Computed values

Compound & Space group & expt. & Method & Remark & Formation energy from the elements [eV per atom] \\
\hline
ZrSn4S10 & P-3m1 & - & PET-OMat-S+D3(BJ) (machine-learned potential) & - & -0.77 \\
rhombohedral Cu$_7$AgO$_4$ & R-3m & - & DFT (PBEsol) & doubtful: it includes the strain energy of another functional's geometry & -0.35 \\
HfVSSe3 & P3m1 & - & PBE+D3(BJ) & - & -1.06 \\
hexagonal HgCaP & P-62m & - & DFT (PBE) & doubtful: it includes the strain energy of another functional's geometry & -0.68 \\
galena (PbS) & Fm-3m & formation enthalpy -100.4 kJ/mol (298 K) & PW91 & - & -0.57 \\
Hg2AsBr & R3m, rhombohedral & - & PW91 & - & -0.33 \\
tetragonal Ag$_3$IrTi$_4$ & P4/mmm & - & DFT (PBEsol) & - & -0.14 \\
In2NP & P-4m2 & - & r2SCAN meta-GGA & - & -0.09 \\
trigonal TaSiC$_2$ & P3m1 & - & PET-OMAD-S (machine-learned potential) & - & 0.02 \\
kesterite SnZnCu$_2$O$_4$ & - & - & MACE-MPA-0 (machine-learned potential) & - & -1.06 \\
orthorhombic TiHfSi$_4$ & Amm2 & - & DFT (PBEsol) & - & -0.66 \\
rhombohedral Ga$_3$In$_2$P$_5$ & R3m & - & PET-MAD-S 1.6 (machine-learned potential) & - & -0.43 \\
rhombohedral Ge$_2$BiSb$_3$Te$_8$ & R3m & - & rev-vdW-DF2 & - & -0.13 \\
K2HfMoO6 & P4/mmm & - & revTPSS & doubtful: it includes the strain energy of another functional's geometry & -2.35 \\
orthorhombic Nb$_2$Ti$_3$C$_2$N$_3$ & Imm2 & - & DFT (PBEsol) & - & -1.34 \\
rhombohedral Cu$_2$NiAg & R-3m & - & MACE-MPA-0 (machine-learned potential) & - & 0.13 \\
MoRu2Al & Fm-3m & - & DFT (PBEsol) & - & -0.29 \\
cubic Sn$_3$N$_4$ & I-43d & - & PBE+D3(BJ) & - & 0.15 \\
cubic MgO & Fm-3m & formation enthalpy -601.7 kJ/mol (298 K, coarse-crystalline) & SevenNet-0 (machine-learned potential) & doubtful: it includes the strain energy of another functional's geometry & -2.72 \\
cubic Ga$_5$CuSe$_8$ & F-43m & - & SevenNet-l3i5 (machine-learned potential) & - & -0.43 \\
Ge11Sn & Cm & - & MS2 & doubtful: it includes the strain energy of another functional's geometry & 0.03 \\
Cd3S2Te & P3m1 & - & r2SCAN meta-GGA & - & -0.69 \\
orthorhombic InSr$_2$SbS$_6$ & Pmm2 & - & DFT (PBEsol) & - & -0.95 \\
orthorhombic TiZr$_2$Sr$_3$O$_9$ & Cmmm & - & r2SCAN+rVV10 & doubtful: it includes the strain energy of another functional's geometry & -3.58 \\
orthorhombic PdPtFe$_2$ & Pmmm & - & MACE-MPA-0 (machine-learned potential) & - & -0.15 \\
orthorhombic TiSnO$_2$Se & Pmm2 & - & SevenNet-0 (machine-learned potential) & doubtful: it relaxed to a cell whose proportions differ from the given one's by over 8% & -1.65 \\
monoclinic Hf$_6$C$_5$ & C2/m & - & rSCAN & doubtful: it includes the strain energy of another functional's geometry & -1.14 \\
CoPdGe & P3m1 & - & MACE-MPA-0 (machine-learned potential) & - & 0.00 \\
cubic GaIn$_3$Sb$_4$ & P-43m & - & PET-OMat-S (machine-learned potential) & - & -0.11 \\
trigonal V$_2$ZrSSe$_5$ & P3m1 & - & PBE+D3(BJ) & - & -0.92 \\
orthorhombic CdNiLaSi & Cmmm & - & r2SCAN meta-GGA & - & -0.52 \\
monoclinic GeSn$_2$O$_3$ & P2$_1$/m & - & DFT (PBEsol) & - & -1.30 \\